Compound, System, Method, Remark, Result
free-standing (001) slab of tetragonal (P42/nmc) HfO2 with 6 cation layers, "reference cell for hkl: 3.6 × 3.6 × 5.2 Å, adsorbate loading per face: 4 H2O per 25 Å²", r²SCAN+rVV10, "not checked against measurements; the film left that phase as it relaxed, and what it became depends on the search; some molecules are loosely bound and turn easily; sensitive to the arrangement of H", average cation Bader charge in cation layer 1 (counted from the surface with the higher vacuum level) 2.68 e; average cation Bader charge in cation layer 2 (counted from the surface with the higher vacuum level) 2.66 e; average cation Bader charge in cation layer 3 (counted from the surface with the higher vacuum level) 2.66 e; average cation Bader charge in cation layer 4 (counted from the surface with the higher vacuum level) 2.66 e; average cation Bader charge in cation layer 5 (counted from the surface with the higher vacuum level) 2.66 e; average cation Bader charge in cation layer 6 (counted from the surface with the higher vacuum level) 2.68 e
vacuum-separated ZrO2 (011) slab containing 8 cation planes and constructed from the non-centrosymmetric orthorhombic structure (space group Pca2_1), "bulk P along [001], HCl surface density of 3 per 38 Å² on each of the two faces", r²SCAN+rVV10, not checked against measurements; it may have no barrier to the lower form; only metastable, average cation Bader charge in cation layer 1 (counted from the positive polar surface) 2.63 e; average cation Bader charge in cation layer 2 (counted from the positive polar surface) 2.69 e; average cation Bader charge in cation layer 3 (counted from the positive polar surface) 2.68 e; average cation Bader charge in cation layer 4 (counted from the positive polar surface) 2.68 e; average cation Bader charge in cation layer 5 (counted from the positive polar surface) 2.69 e; average cation Bader charge in cation layer 6 (counted from the positive polar surface) 2.69 e
vacuum-separated Hf0.5Zr0.5O2 (011) slab containing 8 cation planes and constructed from the non-centrosymmetric orthorhombic structure (space group Pca2_1), "spontaneous polarization along c, Hf and Zr on alternating atomic planes, substitutional NH on O sites at 3 per 37 Å² of each surface", r²SCAN+rVV10, not checked against measurements; it may have no barrier to the lower form; only metastable, average cation Bader charge in cation layer 1 (counted from the positive polar surface) 2.53 e; average cation Bader charge in cation layer 2 (counted from the positive polar surface) 2.61 e; average cation Bader charge in cation layer 3 (counted from the positive polar surface) 2.65 e; average cation Bader charge in cation layer 4 (counted from the positive polar surface) 2.67 e; average cation Bader charge in cation layer 5 (counted from the positive polar surface) 2.67 e; average cation Bader charge in cation layer 6 (counted from the positive polar surface) 2.64 e